Computed values

We ran hybrid DFT (HSE06) on intermetallic Pd5Zn4Al [P4/mmm] (remark: doubtful: it includes the strain energy of another functional's geometry) and found that its E_form is -0.8 eV per atom.

We ran DFT-LDA on Sb2S3 (antimony trisulfide) [R-3c] (remark: doubtful: it includes the strain energy of another functional's geometry) and found that its E_form is -0.2 eV per atom. In the lab, Sb2S3 (amorphous, orange) shows a formation enthalpy of -151 kJ/mol.

When intermetallic Ti4IrNi3 [R-3m] is calculated with r2SCAN+rVV10, the E_form is -0.5 eV per atom.

We ran rSCAN on intermetallic MgRh4Al3 [Cmmm] (remark: doubtful: it includes the strain energy of another functional's geometry) and found that its E_form is -1.1 eV per atom.

We ran r2SCAN+D4 on Hg3STe2 [P1] (remark: doubtful: it includes the strain energy of another functional's geometry) and found that its E_form is -0.2 eV per atom.

We ran DFT (PBEsol) on Cd5ZnS4Te2 [P3m1] and found that its E_form is -0.5 eV per atom.

We ran DFT (r2SCAN) on the indium aluminum tungsten selenide InAlWSe6 [P-31c] and found that its E_form is -0.4 eV per atom.

When the lead zinc sulfide Pb3Zn4S7 [Cm] is calculated with DFT (r2SCAN), the E_form is -0.7 eV per atom.